Simulation summary

* SrAg3In2 (space group P6_3/mmc): r²SCAN real dielectric function ε_1(633 nm) -8.2, imaginary permittivity ε″ at 633 nm 18
* Sr2Au3Ga2 (space group Cmcm): r²SCAN real dielectric function ε_1(633 nm) -6.0, imaginary permittivity ε″ at 633 nm 13
* Y2Ni2Ga (space group Cmmm): r²SCAN real dielectric function ε_1(633 nm) -5.7, imaginary permittivity ε″ at 633 nm 18
* KZn13 (space group Fm-3c): r²SCAN real dielectric function ε_1(633 nm) -17, imaginary permittivity ε″ at 633 nm 36
* La3Pd2Pt (space group Cmmm): r²SCAN real dielectric function ε_1(633 nm) 5.9, imaginary permittivity ε″ at 633 nm 17
* ScCu2Ga3 (space group Immm): r²SCAN real dielectric function ε_1(633 nm) -5.9, imaginary permittivity ε″ at 633 nm 29
* ThTcAsN (space group P4/nmm): r²SCAN real dielectric function ε_1(633 nm) 17, imaginary permittivity ε″ at 633 nm 14
* Ca5Ag6In (space group Immm): r²SCAN real dielectric function ε_1(633 nm) -12, imaginary permittivity ε″ at 633 nm 8.8
* Sr2MgAu3Ge4 (space group P-4m2): r²SCAN real dielectric function ε_1(633 nm) -1.8, imaginary permittivity ε″ at 633 nm 8.9
* Y2WRu5B2 (space group P4/mbm): r²SCAN real dielectric function ε_1(633 nm) 14, imaginary permittivity ε″ at 633 nm 26
* CaAg4Al2 (space group I4/mmm): r²SCAN real dielectric function ε_1(633 nm) -9.7, imaginary permittivity ε″ at 633 nm 17
* Ba4Pt3Ga (space group Pmm2): r²SCAN real dielectric function ε_1(633 nm) 3.5, imaginary permittivity ε″ at 633 nm 14
* SrRu4As12 skutterudite: r²SCAN real dielectric function ε_1(633 nm) 20, imaginary permittivity ε″ at 633 nm 5.5
* Hf3PdC (space group Cmcm): r²SCAN real dielectric function ε_1(633 nm) -2.6, imaginary permittivity ε″ at 633 nm 19
* Sc4NiRh2 (space group R-3m): r²SCAN real dielectric function ε_1(633 nm) -5.6, imaginary permittivity ε″ at 633 nm 14
* VPtAl2 (space group P4/mmm): r²SCAN real dielectric function ε_1(633 nm) 2.1, imaginary permittivity ε″ at 633 nm 13
* Li3Rh2Zn (space group Fddd): r²SCAN real dielectric function ε_1(633 nm) 3.8, imaginary permittivity ε″ at 633 nm 21
* Pd4Cu2Ag (space group R-3m): r²SCAN real dielectric function ε_1(633 nm) -8.5, imaginary permittivity ε″ at 633 nm 18
* SrCu4F12 (space group Im-3): r²SCAN real dielectric function ε_1(633 nm) 1.9, imaginary permittivity ε″ at 633 nm 1.8
* Y6Ni2Sb (space group Immm): r²SCAN real dielectric function ε_1(633 nm) -0.51, imaginary permittivity ε″ at 633 nm 15
* Ba2Pd5Ge4 (space group Cmce): r²SCAN real dielectric function ε_1(633 nm) -0.78, imaginary permittivity ε″ at 633 nm 13
* Sr2PdPt4Sb3 (space group P-4m2): r²SCAN real dielectric function ε_1(633 nm) -0.67, imaginary permittivity ε″ at 633 nm 17
* Sc4As3Se (space group Cmmm): r²SCAN real dielectric function ε_1(633 nm) 8.9, imaginary permittivity ε″ at 633 nm 8.8
* HfNb2Mo3 (space group P4/mmm): r²SCAN real dielectric function ε_1(633 nm) -3.8, imaginary permittivity ε″ at 633 nm 18